Computed values

Within optB88-vdW on rev-vdW-DF2 geometries, an ordered monolayer of the phosphonic acid C2H7O3P (R-PO(OH)2 → RPO3H* + H*, R = ethyl, H* on a surface anion) on clean monoclinic HfO2(-111) (2.29 molecules per nm², 1 per cell) (remark: this kind of calculation missed its lab check; such changes were mostly too negative; protons moved, so the layer isn't quite the equation's product) is found to have a ΔWF upon coating (vacuum-level offset, band bending not included) of -1.41 eV.

Within HSE06 on r2SCAN geometries, an In atom (bonded to 6 O; to 5 O without the defect; 2.55 Å from the defect) at interstitial H (charge -1; as a hydroxyl; nearest metals In at 2.4 Å, In at 2.5 Å, In at 2.6 Å, In at 2.8 Å and In at 3.1 Å) in In2O3 (amorphous) (remark: such values missed their lab check, which had only other elements; a learned potential made the glass; the structure isn't a minimum in HSE06; metals trap two of the electrons, and in HSE06 such forms are almost never as stable as charge +1; includes a lasting rearrangement of the glass; the sign means little, as η is near 1) is found to have a nuclear quadrupole interaction constant C_Q(¹¹⁵In) of 149 MHz.

Within r2SCAN ΔSCF on r2SCAN+rVV10 geometries, a surface Mo atom (bonded to O and 10 Mo, and to F of the adsorbate; 1.1 Å below the adsorbate-free surface's top heavy atom; one of 4 alike) beside reacted SF6 (split into F3S (on O) and 3 × F (on Mo)) on 0.5 ML O(3-fold hollow)/Mo(110)-(2×1) (coverage 0.89 per nm²) (remark: its lab check passed, but had no case like this; other products may be lower) is found to have a Mo 3d5/2 BE (vs. E_F, one-point calibration to experiment) of 228.33 eV, a Mo 3d5/2 CLS relative to the substrate component of 0.44 eV, an initial-state contribution to the substrate-referenced molybdenum 3d5/2 binding-energy shift of 0.49 eV and a relaxation contribution to the Mo 3d5/2 chemical shift with respect to the substrate peak of -0.05 eV.

Within r2SCAN-D4//ωB97X-D3(BJ), gaseous Ni(dmamp) (name: (1-dimethylamino-2-methyl-2-propoxo)nickel) (remark: not checked against measurements; a ground state's spin is unsure) is found to have an adiabatic electron affinity of 0.49 eV and an anion vertical electron detachment energy (VEDE) of 0.68 eV.

Within HSE06-D3//r2SCAN+rVV10, CH3F on an amorphous SiO2 film surface with [OH] = 4.1 nm⁻² (coverage 0.69 per nm², intact) (remark: the same calculation in r2SCAN+rVV10 missed its lab check; one small patch, and a learned potential made the glass; the surface is metastable, as it has a lower form) is found to have an adsorption energy (negative if bound) of -0.52 eV.

Within a collision-limit estimate on r2SCAN-D4//PBE0-D3(BJ), the gas-phase reaction Ta(NEt)F3 → Ta(NEt)F2 + F (remark: not checked against measurements) is found to have a log10 of the upper-bound first-order rate constant (s⁻¹) in the high-pressure limit at 200 °C of -51.4, a log10 of the upper-bound first-order rate constant (s⁻¹) in the high-pressure limit at 300 °C of -39.4 and a log10 of the upper-bound first-order rate constant (s⁻¹) in the high-pressure limit at 400 °C of -31.0.

The reaction BuSH → SBu* + H* (by S-H scission; BuSH = butanethiol) on clean Ru(10-10) (0.92 nm² cell) was studied in r2SCAN+rVV10 (remark: not checked against measurements; r2SCAN+rVV10's magnetism here may be an artefact), where its ΔE_r for forming the adsorbed products from the non-interacting reactants equals -3.37 eV.

Within LAK on r2SCAN geometries, an In atom (with a share of the trapped electrons; neighbours O at 2.05, 2.19, 2.28 and 2.57 Å; nearest metal Ga at 2.56 Å; 3.24 Å from the defect) at interstitial H (charge -1; as a hydroxyl; nearest metals In at 2.7 Å, In at 2.7 Å, In at 2.7 Å, Ga at 2.8 Å and In at 3.2 Å) in amorphous oxide of In and Ga in the atomic ratio 3:1 (remark: such values missed their lab check, which had only other elements; a learned potential made the glass; metals trap two of the electrons, and in HSE06 such forms are almost never as stable as charge +1; includes a lasting rearrangement of the glass) is found to have a nuclear quadrupole interaction constant C_Q(¹¹⁵In) of -529 MHz and a quadrupole asymmetry parameter η of 0.21.